DFT results

gas-phase reaction WCl5(CO) → WCl5 + CO / a collision-limit estimate on CCSD(T)//PBE0-D3(BJ) (remark: not checked against measurements; spin-orbit coupling is treated only roughly; at the collision or kT/h limit) / common logarithm of an upper bound on the high-pressure-limit rate constant in s⁻¹ at 200 °C 13.0 / common logarithm of an upper bound on the high-pressure-limit rate constant in s⁻¹ at 300 °C 13.1 / common logarithm of an upper bound on the high-pressure-limit rate constant in s⁻¹ at 400 °C 13.1
non-crystalline SiO2 carrying 4.1 OH per nm² of surface, O atom (in a molecule with no bond to the surface; bonded to C and Si; accepting an H bond from O) of intact adsorbed SiMe3(OMe), coverage 0.69 per nm² / PBEsol ΔSCF on r²SCAN+rVV10 geometries (remark: its lab check passed, but had no case like this; one small patch, and a learned potential made the glass; the surface is metastable, as it has a lower form) / binding energy Eb of the oxygen 1s level with respect to the vacuum level of the surface without adsorbates (calibrated to one measured line) 537.74 eV / O 1s CLS relative to the substrate component -0.42 eV